First-principles data

Compound & Symmetry & Theory & Formation energy per atom [eV per atom] \\
\hline
Ag8ScAs7Se16 & P-1 & r2SCANh & -0.24 \\